Calculated properties

PBEsol (partly with r2SCAN force constants) + T-matrix and Boltzmann transport run on beta-Ga2O3, titanium at the gallium position, q = +1 defects on Ga(oct) sites at 1E20/cm³, excl. free-carrier scattering, directional avg. (remark: the same calculation in r2SCAN missed its lab check on dopants that give free carriers; the defect's scattering is probably a little low; the change in the bonds probably reaches beyond the atoms calculated) finished: κ_lat(200 K) = 26.6 W/(m·K), κ_lat(400 K) = 11.8 W/(m·K), κ_lat(600 K) = 7.67 W/(m·K)
RPBE//rev-vdW-DF2 run on surface reaction Ru(CH2CHCHCH2)(CO)3* + O* ⟶ Ru(CO)3* + CH2CHCHCH2O* on the Ru(0001) slab (remark: the saddle is only one stage's, and another may be higher; a much lower path may exist; DFT didn't follow the whole path) finished: barrier height from the separately adsorbed reactants = 2.63 eV
B2GP-PLYP-D3(BJ)//ωB97X-D3(BJ) run on gaseous NbCl4(SMe), name: tetrachloro(methanethiolato)niobium (remark: not checked against measurements) finished: IP_vert = 9.68 eV, IP_ad = 8.79 eV, VEA = 2.50 eV, adiabatic EA = 2.90 eV, vertical detachment energy of the anion = 3.06 eV
r2SCAN+rVV10 run on Mg in place of Hf at the 180° domain wall on (010) in polar orthorhombic (Pca21) HfO2, with the tetragonal pattern reversed and the polar layers in register, which is locally Pbca, charge -2, defect at (0, 0, 0) of the non-polar parent's cell, one defect per 53 Å² of wall, wall moving with oxygen crossing the cation plane (remark: not checked against measurements) finished: barrier to domain-wall motion in the defect-free reference, same wall area = 0.826 eV
DFT (PBEsol) run on a-SiO2 terminated by OH at an areal density of 4.1 nm⁻², band of the Si-O stretch of OH bonded to Si (mixed with the bend of OH bonded to Si; motion of the slab's own bonds; one mode per cell) at the reacting site after the step O-H* + SiH2I2 → O-SiH2I* + HI, cell area 1.5 nm² (remark: not checked against measurements; one small patch, and a learned potential made the glass; the product may have lower forms; rough, from few k-points) finished: absolute IR intensity A per cell (E ∥ surface, both directions summed) = 300 km/mol
r2SCAN meta-GGA run on N_O defect in amorphous InGaZnO4, O site originally coordinated by three Zn (1.92, 1.95, 2.22 Å) and one In (2.09 Å) (remark: a learned potential made the glass; not checked against measurements, and a related check on crystals missed; one site in one model) finished: (+1/-1) CTL above the VBM = 0.87 eV
r2SCAN+rVV10 on rev-vdW-DF2 geometries run on bare Ta(110) surface, ordered monolayer of the carboxylic acid C13H26O2 (R-COOH → RCOO* + ½ H2, R = dodecyl) (remark: this kind of calculation missed its lab check; at one density or more, a carboxylate has bent over, and binds through its carbon too) finished: most stable coverage by energy per molecule (among 3.72, 4.35 and 5.21) = 3.72 molecules/nm²
optB88-vdW//rev-vdW-DF2 run on reaction TiBr* → Ti* + Br* on Si-terminated C54-TiSi2(111) precovered with 8.8 Si per nm², surface cell area 1.36 nm² (remark: this method puts whole depositions too far uphill) finished: ΔE of reaction with adsorbates at infinite separation = 0.88 eV
r2SCAN+rVV10 run on Si(100)-(2×1), with one H on each dimer atom, band of the antisymmetric deformation of CH3 bonded to N (8 modes per cell) at the reacting site after the step Si-H* + HfCp(NMe2)3 → Si-Hf(C5H5)(NMe2)2* + HNMe2, 1.2 nm² cell (remark: the product may have lower forms) finished: mean harmonic wavenumber weighted by IR intensity = 1473 cm-1, harmonic frequency with H replaced by D = 1057 cm-1
rev-vdW-DF2//r2SCAN+rVV10 run on a-HfO2 with an OH site density of 6.7 sites/nm², HfCl4 adsorbed on a full inhibitor layer of trimethoxy(phenyl)silane (bound by SiPh(OMe)3 + H* → SiC8H11O2* + CH4O; 2.5 per nm²), less one molecule per cell,, 1.19 nm² supercell (remark: not checked against measurements; includes a rearrangement of the surface; one patch of a glass that a learned potential made; the reference layer relaxed to a lower form) finished: molecular adsorption energy (negative if bound) = -2.10 eV
CCSD(T)//ωB97X-D3(BJ) run on bond breaking in a free TaS molecule to give neutral Ta and S atoms (remark: not checked against measurements; some of this molecule's thresholds have a large triples correction; includes a large, rough spin-orbit shift; a ground state's spin is unsure; an atom's spin-orbit lowering may be too small) finished: ΔE_diss(0 K) = 5.48 eV
optB88-vdW//rev-vdW-DF2 run on CHCHCHC adsorbed on Al-terminated RuAl(100) (remark: the same calculation in rev-vdW-DF2 missed its lab check) finished: ΔE_form (ref. CH4(g) and H2(g)) = 5.33 eV